In-Ga-O in the amorphous phase (In:Ga at. ratio 1:1), random atom, defectless by r2SCAN ΔSCF (remark: not checked against measurements; a learned potential made the glass) => O 1s core-level shift (CLS) averaged over the 7 sites with 3 In as bonded neighbours and referenced to the mean O binding energy in the defect-free film -0.56 eV, O 1s core-level shift (CLS) from the mean O 1s binding energy of the defect-free film, averaged over the 6 sites with 3 In and 1 Ga nearest neighbours 0.14 eV, O 1s core-level shift (CLS) averaged over the 3 sites with 4 In as bonded neighbours and referenced to the mean O binding energy in the defect-free film -0.03 eV, O 1s core-level shift (CLS) from the mean O 1s binding energy of the defect-free film, averaged over the 17 sites with 1 In and 2 Ga nearest neighbours 0.15 eV
Ga-Zn-O in the amorphous phase (Ga:Zn at. ratio 1:1), O atom (bonded to 3 Ga; 3.21 Å from the defect) at interstitial H (charge +1; as a hydroxyl; nearest metals Zn at 2.5 Å, Ga at 2.5 Å, Ga at 2.5 Å, Ga at 2.6 Å and Zn at 2.8 Å) by LAK on r2SCAN geometries (remark: such values missed their lab check; a learned potential made the glass; includes a lasting rearrangement of the glass) => nuclear quadrupole coupling constant C_Q of ¹⁷O 5.40 MHz
low-density amorphous SiO2 with a single La interstitial, ensemble mean over amorphous models, lowest-energy site in each by PBEsol on r2SCAN geometries (remark: not checked against measurements; the glass is a bond-switching model) => E(2+/+) - E_VBM 1.37 eV, E(+/0) - E_VBM 4.66 eV
c-Si, substitutional gold neighboring substitutional indium, charge +1, spin 1/2, about Cs symmetry, nucleus: In with 3 Si at 2.54 to 2.55 Å and 1 Au at 2.73 Å, part of the defect, 4.03 Å from the atom with the most spin by HSE => net spin within the atom's Voronoi cell 0.010 electrons, s-orbital spin population in the atom's PAW sphere -0.002 electrons, Np↑ − Np↓ in the atom's PAW sphere 0.012 electrons, d-orbital spin population in the atom's PAW sphere 0.009 electrons
cyclo[CH(SiCl2)CHCHCHCH]* + * → cyclo[CH(SiCl)CHCHCHCH]* + Cl* on Ti5Si3(0001) (Si/Ti-terminated) by r2SCAN+rVV10//rev-vdW-DF2 (remark: the same calculation in rev-vdW-DF2 missed its lab check; run without spin, with rev-vdW-DF2's change with spin added; the program warned about an electronic state; the path may rise further; only an estimate, as no saddle converged; the top lies below the separated reactants or products) => activation barrier relative to the adsorbed reactant -0.09 eV
alpha-Al2O3 (space group No. 167), substitutional carbon impurity at the aluminum site neighboring a substitutional hafnium impurity at the aluminum site, charge +1, spin 1/2, about C3 symmetry, nucleus: C with 3 O at 1.39 Å, part of the defect and with the most spin by r2SCAN on HSE06 geometries (remark: this charge is never the stable one; in a test radical the isotropic part was over 25% off the all-electron value) => ¹³C isotropic hyperfine parameter a_iso 558 MHz, b(¹³C) (where A∥ = a + 2b) 79.8 MHz
an intermediate of the gas-phase reaction CoCp2 + Si(OCH3)(OSiH3)3 → Co(CH3O)Cp + Si(OSiH3)3(cyclo[CHCHCHCHCH]), doublet, with both the old and the new bonds; second reactant: a molecular model of a methoxy group; surface modeled: silica by ωB97X-D3(BJ) => interatomic distance R(Co-C) for the bond cleaved during the reaction 2.13 Å, bond order (Mayer) of the Co–C bond broken on going from reactants to products 1.05, interatomic distance R(Si-O) for the bond cleaved during the reaction 1.87 Å, bond order (Mayer) of the Si–O bond broken on going from reactants to products 0.61, r_Co–O (bond formed during the reaction) 1.89 Å, Mayer bond order of the Co–O bond formed in the reaction 0.52
missing In atom near the interface of an Al2O3 film on In0.5Ga0.5As(110), 2.6 Å into the In0.5Ga0.5As from interface 2, the lower (110) face of In0.5Ga0.5As against Al2O3, at a site bonded to 4 As, Fermi level at the VBM of In0.5Ga0.5As, against tetragonal In by r²SCAN (remark: one site in one model; the defect moves or rebonds away from this site; not checked against measurements) => formation energy of the defect with charge q = +1 2.10 eV
bare Al(111), band of the symmetric C-H stretch of CH3 bonded to N (one mode per cell) at the reacting site after the step SiMe3(NMe2) → SiMe3* + NMe2*, 1.1 nm² cell by rev-vdW-DF2 (remark: such values missed their lab check in r2SCAN+rVV10; the product may have lower forms) => harmonic frequency ω 2829 cm-1
In-Ga-O in the amorphous phase (In:Ga at. ratio 1:2), O atom (bonded to 1 In and 2 Ga at 1.83 to 2.09 Å) (the 2nd highest in coupling of 3 such), pristine, quenched model 6 by HSE06 on r2SCAN geometries (remark: such values missed their lab check; a learned potential made the glass) => nuclear quadrupole coupling constant C_Q of ¹⁷O 5.74 MHz
m-HfO2, substitutional vanadium impurity at the hafnium site, charge +2, spin 1/2, about C1 symmetry, nucleus: Hf with 7 O at 2.02 to 2.25 Å, 2.2 Å from the atom with the most spin by HSE (remark: hardly checked against measurements for such a metal; a lower, rearranged state exists; the isotropic part lacks core polarization) => Hf-177 isotropic HFCC -13.6 MHz, ¹⁷⁷Hf anisotropic hyperfine parameter b (A∥ = a + 2b) -0.76 MHz
GaN (space group P63mc), recoiling Ga atom, wurtzite structure, bonded to 4 N, 192-atom cell at 0 K, kicked along [-0.73 1 -0.27 -0.28], 43° from pointing at a bonded neighbour, on a line that passes 1.0 Å from the N atom 3.6 Å ahead, one trajectory after a recoil of 61.6 eV by r2SCAN molecular dynamics => recoil atom kinetic energy after 5.17 fs 57.52 eV, recoil atom kinetic energy after 7.8 fs 53.56 eV, recoil atom kinetic energy after 11.43 fs 48.84 eV, recoil atom kinetic energy after 17.21 fs 38.60 eV, recoil atom kinetic energy after 25.97 fs 19.06 eV, recoil atom kinetic energy after 38.97 fs 4.57 eV
the reaction Co(iPr-amd)2* → Co(iPr-amd)* + iPr-amd* on Co/Si-terminated CoSi2(110), iPr-amd: N,N'-diisopropylacetamidinate by r2SCAN+rVV10//rev-vdW-DF2 (remark: the same calculation in rev-vdW-DF2 missed its lab check; the surface itself rearranges; may be bound too weakly, as this method favours another spin; DFT didn't follow the whole path; further bonds break past the saddle) => activation barrier relative to the adsorbed reactant 0.33 eV, transition-state level on the energy profile, with the gas-phase reactant as zero -2.05 eV
bare GaAs(110) surface, Ga atom (bonded to 3 C, and to As of the surface) of intact adsorbed GaEt3, surface coverage 0.74 nm⁻² by HSE06 ΔSCF on r2SCAN+rVV10 geometries (remark: its lab check passed, but had no case like this; its calibration, in a metal, may not carry over; at best metastable, as a reacted form is lower) => BE(Ga 2p3/2) relative to E_vac of the surface prior to adsorption (single-line experimental calibration) 1120.81 eV
CuAl2 (space group No. 140), vacancy-mediated antimony diffusion, replacing aluminum, with an aluminum-site vacancy as its partner by PBEsol on r2SCAN geometries (remark: not checked against measurements) => binding energy of the solute–vacancy pair (positive values mean binding) 0.27 eV
baddeleyite (ZrO2), nickel interstitial defect, +2 charge state, 1 × 10²⁰ defects per cm³, excluding scattering by free carriers, isotropic average by r2SCAN + T-matrix and Boltzmann transport (remark: this method missed its lab check on dopants that give free carriers; the defect's scattering is probably a little low; the host's anharmonic force constants fit less well than usual) => relative decrease in lattice thermal conductivity κL at 300 K 13 %, increase in inverse thermal conductivity at 300 K 13 m K/kW
α-cristobalite SiO2(101) slab bearing 4.9 single silanols (≡Si-OH) per square nanometer of surface, band of the O-H stretch of hydrogen-bonded OH bonded to Si (one mode per cell) at the reacting site before the step O-MoOCl3* + H → O-MoOCl2* + HCl (earlier: MoOCl4 binds at O-H and loses Cl as HCl), 1.6 nm² supercell by GGA-PBEsol (remark: not checked against measurements; rough, from few k-points) => absolute IR intensity A per cell (E ∥ surface, both directions summed) 1000 km/mol
hydrogenated amorphous silicon carbide (SiC:H) with 42% H (modelled as Si40C44H60), reaction Si-H + H2S → Si-SH + H2 of one molecule with one Si-H bond, at one 1.48 Å bond picked as typical, with the attacked Si bonded to 1 H, 1 C and 2 Si, and the leaving H to 1 Si by transition-state theory on r2SCAN+rVV10 (remark: not checked against measurements; the glass is a bond-switching model; no tunnelling or back reaction) => log10 of the frequency factor in s⁻¹ at 25 °C, zero-point term included 13.5, log₁₀ k (k in s⁻¹, from the reactant complex, 400 °C) -4.8, log₁₀ of the pseudo-first-order rate constant per bond in s⁻¹, in equilibrium with gas at 1 bar and 400 °C -13.5, log10 of the frequency factor in s⁻¹ at 400 °C, zero-point term included 13.2, log₁₀ k (k in s⁻¹, from the reactant complex, 900 °C) 2.9, log₁₀ of the pseudo-first-order rate constant per bond in s⁻¹, in equilibrium with gas at 1 bar and 900 °C -5.1
H adatom on Rh(211) precovered with 3.7 Si atoms per nm², 1.07 nm² surface supercell by rev-vdW-DF2 => closest H(ads)–Rh(surf) contact 1.81 Å
EtCpH adsorbed on Si-terminated NiSi2(111) precovered with 13.0 Si per nm², 1.15 nm² cell, EtCpH: 1-ethylcyclopentadiene by rev-vdW-DF2 (remark: the surface itself rearranges) => net Bader charge of the adsorbate -1.14 e, ΔWF on adsorption -0.58 eV, highest unscaled harmonic adsorbate frequency ω_max 3089 cm-1
third intermediate (INT3) in the aqueous H3PO4 cleavage of the Si-N bond of Si(NH2)3-NH2, a silicon nitride cluster model, 4 further explicit waters, etchant at 1 mol/L, associative path; at this point: adduct by ωB97M-V/SMD//B3LYP-D4 => Wiberg bond order between the central Si and the leaving N 0.54, central Si atomic charge (IAO) 1.77 e, charge of the departing N atom in the intrinsic atomic orbital basis -0.80 e, Wiberg bond order of the new Si–O bond 0.77
Ga-Zn-O in the amorphous phase (Ga:Zn at. ratio 2:1), O atom (bonded to 2 Ga and 2 Zn; 3.24 Å from the defect) at interstitial H (charge -1; as a hydroxyl; nearest metals Ga at 2.4 Å, Zn at 2.5 Å, Zn at 2.7 Å, Ga at 3.2 Å and Ga at 3.2 Å) by r²SCAN (remark: such values missed their lab check; a learned potential made the glass; metals trap two of the electrons) => nuclear quadrupole coupling constant C_Q of ¹⁷O 2.04 MHz, ηQ 0.73
amorphous In-Ga-Zn oxide (In:Ga:Zn = 2:1:3), Zn atom (bonded to 6 O at 1.91 to 2.27 Å), defect-free, quenched sample 3 by HSE06 on r2SCAN geometries (remark: such values missed their lab check; a learned potential made the glass) => ⁶⁷Zn quadrupolar coupling constant C_Q -26.9 MHz
O dangling bond (backed by one Si) near the interface of amorphous SiO2 on monolayer MoS2, within non-crystalline SiO2, 0.7 Å from interface no. 2 by TASK (remark: one site in one model; one charge is only metastable; includes a wider rearrangement of the stack; the defect moves or rebonds away from this site; the same calculation in HSE06 missed its lab check) => defect level (0/-1) above the valence band edge of monolayer MoS2 -0.02 eV
an O vacancy near the interface of amorphous SiO2 on β-Ga2O3(-201), 1.7 Å into the β-Ga2O3 from interface 2, at a site bonded to 3 Ga by r²SCAN (remark: one site in one model; a metastable level in HSE06; a nearby site is lower; a lower state of another sort isn't counted; includes a wider rearrangement of the stack; not converged with the cell's size; the same calculation in HSE06 missed its lab check) => (+2/+1) charge transition level above the VBM of β-Ga2O3 2.06 eV
zinc-blende SiGe (space group F-43m), vanadium (V, which isn't a vacancy) on Si's site, an ordered alloy, charge -1, spin 1, about Td symmetry, nucleus: Ge with 3 Si at 2.38 to 2.39 Å and 1 V at 2.47 Å, 2.47 Å from the atom with the most spin, mean of 4 alike by HSE => net spin within the atom's Voronoi cell -0.045 electrons, s-orbital spin population in the atom's PAW sphere -0.014 electrons, Np↑ − Np↓ in the atom's PAW sphere -0.040 electrons, d-orbital spin population in the atom's PAW sphere 0.008 electrons
homogeneous gas-phase protolytic reaction between Pt(NH2)F5 and NH3 producing Pt(NH2)2F4 and HF by transition-state theory with Eckart tunneling on r2SCAN-D4//ωB97X-D3(BJ) (remark: the same calculation in ωB97M-V missed its lab check on rates; needs a change of spin, so may be far slower; overstated, as the saddle lies below the reactants; a path in another spin may be far faster; strong spin-orbit coupling is left out) => base-10 logarithm of the bimolecular rate constant in cm³ molecule⁻¹ s⁻¹ for the triplet path at 100 °C in the high-pressure limit -17.8, base-10 logarithm of the bimolecular rate constant in cm³ molecule⁻¹ s⁻¹ for the triplet path at 200 °C in the high-pressure limit -16.6, base-10 logarithm of the bimolecular rate constant in cm³ molecule⁻¹ s⁻¹ for the triplet path at 300 °C in the high-pressure limit -15.8, base-10 logarithm of the bimolecular rate constant in cm³ molecule⁻¹ s⁻¹ for the triplet path at 400 °C in the high-pressure limit -15.2
ferroelectric SrBi2Ta2O9, substitutional iridium impurity at the bismuth site, each chemical potential set to the energy per atom of the pure element by HSE (remark: a hybrid suits this metal reservoir poorly; not checked against measurements) => formation energy at the VBM for charge state -1 6.28 eV, formation energy at the VBM for charge state -2 9.58 eV
CoAl (space group No. 221), pure shear stress on the (123) plane in the [-1-11] direction by r²SCAN => d_min(Co–Co) at peak stress (neighbor pairs of the unstrained lattice) 2.62 Å, maximum Co-Co distance at maximum stress among pairs that are neighbors at zero strain 3.33 Å, d_min(Al–Al) at peak stress (neighbor pairs of the unstrained lattice) 2.62 Å, maximum Al-Al distance at maximum stress among pairs that are neighbors at zero strain 3.33 Å, shortest interatomic distance d(Co–Al) at the highest stress for pairs that were neighbours before straining 2.43 Å, maximum Co–Al bond length at peak stress (bonds as defined in the unstrained crystal) 2.58 Å
isolated Ge adatom on the bare InAs(110) surface by rev-vdW-DF2 (remark: the same calculation in r2SCAN+rVV10 missed its lab check on barriers) => lowest hopping diffusion barrier 0.452 eV, adatom migration barrier for hopping in the second most favorable direction 0.731 eV
periclase (MgO), substitutional nitrogen impurity at the oxygen site neighboring a hydrogen interstitial defect, charge +1, spin 1/2, about Cs symmetry, nucleus: O with 6 Mg at 2.07 to 2.16 Å, 2.93 Å from the atom with the most spin, mean of 2 alike by HSE => Np↑ − Np↓ in the atom's PAW sphere 0.055 electrons
In-Zn-O in the amorphous phase (In:Zn at. ratio 1:1), 11 O atoms (those within 4 Å of the defect) at interstitial H (charge -1; as H on metal; nearest metals In at 1.8 Å, In at 1.9 Å, Zn at 2.9 Å, Zn at 3.0 Å and Zn at 3.2 Å) by r²SCAN (remark: not checked against measurements; a learned potential made the glass; usually not the lowest form at this charge; without the cell's charged background, about 0.2 eV higher per unit of positive charge) => average initial-state O 1s BE shift vs. the same atoms in the defect-free cell -0.19 eV